Calculated properties

The (010) surface of LiAuP2 (space group C2/m) (4.8 Å film) was studied in HSE06, where its theoretical energy band gap equals 1.90 eV.
Within r2SCAN, TiCr2 (space group Fd-3m, no. 227) is found to have a mean density of states in a window of roughly ±0.4 eV centred on EF of 0.587 states/eV per atom.
the BaScAuSe3 (010) surface (space group P21/m, no. 11) (slab thickness = 6.1 Å) was studied in TASK, where its EA equals 2.75 eV.
Within r2SCAN+rVV10, the MgSc5Ni4 (110) surface (space group P4/mmm, no. 123) (slab thickness = 6.7 Å) is found to have a surface formation energy of 1.51 J/m².
Within PBEsol, the GeSiO4 (010) surface (space group Pc, no. 7) (slab thickness = 7.1 Å) is found to have an E_vac − E_VBM of 8.04 eV.
the gallium-III (001) surface (space group I4/mmm, no. 139) (slab thickness = 11.2 Å) was studied in r2SCAN (remark: doubtful), where its mean density of states in a window of roughly ±0.2 eV centred on EF equals 0.320 states/eV per atom.
A neutral U vacancy (V_{U}) in USbTe (space group P4/nmm, no. 129) (pure-element reservoirs, 24-atom supercell) was studied in PBEsol, where its E_f equals 1.06 eV.
half-Heusler ZrCoBi was studied in r2SCAN, where its theoretical energy band gap equals 1.14 eV.
La2YRhPd2Sn3 (space group Amm2, no. 38) was studied in r2SCAN, where its formation enthalpy equals -0.99 eV per atom.
The (110) surface of VPtGa (space group I4mm) (9.8 Å film) was studied in LDA, where its mean density of states in a window of roughly ±0.2 eV centred on EF equals 0.760 states/eV per atom.
A (100) slab of MgBiS2Br (thickness: approx. 13 Å, indexing: ordered cell) was studied in HSE06, where its theoretical energy band gap equals 2.01 eV.
CaTaIr (space group P4/nmm) was studied in BEEF-vdW (remark: doubtful: it includes the strain energy of another functional's geometry), where its formation enthalpy equals -0.39 eV per atom.